First-principles data

HSE06 gives Sc on Ga's site next to a vacancy of Ga in wurtzite GaN (P63mc) (charge -2, spin 1/2, about C1 symmetry, nucleus: Ga with 4 N at 1.92 to 1.96 Å, 1.92 Å from the atom with the most spin, the higher in isotropic coupling's size of 2 such) a ⁶⁹Ga quadrupolar coupling constant CQ of 14.1 MHz, a quadrupole asymmetry parameter of 0.20, a Voronoi spin population of the atom of -0.005 electrons, a net s-electron spin within the atom's projector augmented-wave sphere of -0.006 electrons, a Np↑ − Np↓ in the atom's PAW sphere of -0.011 electrons and a d contribution to the site's PAW-sphere spin magnetisation of 0.009 electrons.